[DFT-PBEsol] Sc6HfZrO12 (space group Pm): isotropic aggregate VP = 7.640 km/s, speed of sound (shear waves, polycrystal) = 4.102 km/s, Debye temperature from elastic constants = 616.0 K
[DFT-PBEsol] Hf2Zr2VN5 (space group C2/m): isotropic aggregate VP = 6.922 km/s, speed of sound (shear waves, polycrystal) = 3.980 km/s, Debye temperature from elastic constants = 590.4 K
[PET-MAD-S 1.6 (machine-learned potential)] Al3GaSb3As (space group R3m, no. 160): isotropic aggregate VP = 4.601 km/s, speed of sound (shear waves, polycrystal) = 2.597 km/s, Debye temperature from elastic constants = 284.3 K
[DFT-PBEsol] In4SbP3 (space group P-43m, no. 215): isotropic aggregate VP = 4.312 km/s, speed of sound (shear waves, polycrystal) = 2.311 km/s, Debye temperature from elastic constants = 254.4 K
[DFT-PBEsol] Co2NiCu (space group P3m1): isotropic aggregate VP = 6.052 km/s, speed of sound (shear waves, polycrystal) = 3.196 km/s, Debye temperature from elastic constants = 484.0 K
[DFT-PBEsol] Hg2Mg2BeSe3Te2 (space group Cm, no. 8): isotropic aggregate VP = 3.466 km/s, speed of sound (shear waves, polycrystal) = 1.688 km/s, Debye temperature from elastic constants = 187.2 K
[DFT-PBEsol] Mn3ReO6 (space group P21/c, no. 14) (remark: not the ground state; doubtful): isotropic aggregate VP = 5.826 km/s, speed of sound (shear waves, polycrystal) = 2.722 km/s, Debye temperature from elastic constants = 425.4 K
[DFT-PBEsol] Zr3NbTa2Au4 (space group Amm2, no. 38): isotropic aggregate VP = 4.169 km/s, speed of sound (shear waves, polycrystal) = 1.975 km/s, Debye temperature from elastic constants = 250.4 K
[DFT-PBEsol] Zn5CdS5Se (space group P2, no. 3): isotropic aggregate VP = 4.968 km/s, speed of sound (shear waves, polycrystal) = 2.556 km/s, Debye temperature from elastic constants = 311.1 K
[DFT-PBEsol] Cu4AlInS6 (space group Cm, no. 8): isotropic aggregate VP = 5.261 km/s, speed of sound (shear waves, polycrystal) = 2.463 km/s, Debye temperature from elastic constants = 312.0 K
[PET-OMAD-S (machine-learned potential)] MgHfPtZn (space group F-43m, no. 216): isotropic aggregate VP = 4.114 km/s, speed of sound (shear waves, polycrystal) = 2.049 km/s, Debye temperature from elastic constants = 268.3 K
[DFT-r2SCAN] Ga6AsN5 (space group P31m, no. 157): isotropic aggregate VP = 6.862 km/s, speed of sound (shear waves, polycrystal) = 3.918 km/s, Debye temperature from elastic constants = 552.4 K
[MACE-MPA-0 (machine-learned potential)] B1 LaN: isotropic aggregate VP = 5.499 km/s, speed of sound (shear waves, polycrystal) = 3.007 km/s, Debye temperature from elastic constants = 376.6 K [measured: Debye temperature = 300 K (calorimetric)]
[DFT-PBEsol] Sr2MgSn (space group Fm-3m): isotropic aggregate VP = 3.550 km/s, speed of sound (shear waves, polycrystal) = 2.043 km/s, Debye temperature from elastic constants = 212.2 K
[MACE-MPA-0 (machine-learned potential)] Ga2Al3Sb2P3 (space group Cm, no. 8): isotropic aggregate VP = 5.524 km/s, speed of sound (shear waves, polycrystal) = 2.984 km/s, Debye temperature from elastic constants = 344.4 K
[DFT-PBEsol] ZrNbTaAu2 (space group Cmcm): isotropic aggregate VP = 4.330 km/s, speed of sound (shear waves, polycrystal) = 2.131 km/s, Debye temperature from elastic constants = 271.7 K